Calculated properties

r²SCAN gives Ti2MoSb(110) surface in No. 123 (slab thickness = 7.2 Å) a surface energy per unit area of 1.37 J m-2.
rMS-RPBEl predicts that PtNi4(110) surface in No. 87 (slab thickness = 4.0 Å) (remark: doubtful: it includes the strain energy of another functional's geometry) has a surface energy per unit area of 2.37 J m-2.
PET-MAD-S 1.6+D3(BJ) (machine-learned potential) gives SrCa5S6(010) surface in No. 12 (slab thickness = 18.1 Å) a surface energy per unit area of 1.23 J m-2.
HSE06 predicts that PbTi2O5(100) surface in No. 59 (slab thickness = 7.4 Å) has a surface energy per unit area of 0.61 J m-2.
PET-OMAD-S (machine-learned potential) predicts that La6Al7(10-11) surface in No. 166 (slab thickness = 14.9 Å) has a surface energy per unit area of 0.87 J m-2.
vdW-DF-cx predicts that Pt2Pd7(10-10) surface in No. 189 (slab thickness = 19.7 Å) (remark: doubtful: it includes the strain energy of another functional's geometry) has a surface energy per unit area of 2.01 J m-2.
HSE06 predicts that CsRbSb2S4(100) surface in No. 5 (slab thickness = 19.7 Å) has a surface energy per unit area of 0.18 J m-2.
PBEsol gives Rb2PdH4(100) surface in No. 136 (slab thickness = 5.8 Å) a surface energy per unit area of 0.19 J m-2.
PBEsol gives ordered Ta0.5Nb0.5N(100) surface in No. 44 (slab thickness = 8.7 Å) a surface energy per unit area of 3.56 J m-2.
HSE06 gives the (110) surface of BaMgH4 in Cmcm (11.8 Å film) a surface energy per unit area of 0.54 J m-2.
HSEsol gives YbCuAs2(100) surface in No. 129 (slab thickness = 7.8 Å) (remark: doubtful: it includes the strain energy of another functional's geometry) a surface energy per unit area of 0.92 J m-2.
MACE-MPA-0 (machine-learned potential) predicts that PtGaGe(110) surface in No. 216 (slab thickness = 8.4 Å) has a surface energy per unit area of 0.83 J m-2.
LDA gives Sc2AgGa(110) surface in No. 123 (slab thickness = 9.3 Å) (remark: doubtful: it includes the strain energy of another functional's geometry) a surface energy per unit area of 1.43 J m-2.
LDA predicts that CrTaC2(110) surface in No. 123 (slab thickness = 6.5 Å) (remark: doubtful: it includes the strain energy of another functional's geometry) has a surface energy per unit area of 1.70 J m-2.
PBEsol gives PtPd2Al(101) surface in No. 140 (slab thickness = 11.1 Å) a surface energy per unit area of 1.77 J m-2.
PET-OMat-S (machine-learned potential) gives Ca2SnS4(100) surface in No. 55 (slab thickness = 10.6 Å) a surface energy per unit area of 0.78 J m-2.
PBEsol gives Sn3Sb2As(100) surface in No. 139 (slab thickness = 8.5 Å) a surface energy per unit area of 0.45 J m-2.
r²SCAN gives the (001) surface of Pt2Pd8Sn in C2/m (17.8 Å film) a surface energy per unit area of 2.01 J m-2.
optPBE-vdW predicts that LiCeCu2P2(11-20) surface in No. 164 (slab thickness = 7.9 Å) (remark: doubtful: it includes the strain energy of another functional's geometry) has a surface energy per unit area of 1.17 J m-2.
HISS gives NaScS2(11-20) surface in No. 166 (slab thickness = 3.7 Å) (remark: doubtful: it includes the strain energy of another functional's geometry) a surface energy per unit area of 0.63 J m-2.
r²SCAN gives AgCoF4(010) surface in No. 65 (slab thickness = 3.6 Å) (remark: not the ground state) a surface energy per unit area of 0.24 J m-2.
r²SCAN+rVV10 predicts that Ni3Al2(100) surface in No. 43 (slab thickness = 4.2 Å) has a surface energy per unit area of 2.28 J m-2.
r²SCAN+SOC predicts that the (100) surface of Pd4Au3Sn2 in C2/m (8.4 Å film) (remark: doubtful: it includes the strain energy of another functional's geometry) has a surface energy per unit area of 1.19 J m-2.
MACE-MPA-0 (machine-learned potential) gives CaMgIn(001) surface in No. 62 (slab thickness = 13.1 Å) a surface energy per unit area of 0.70 J m-2.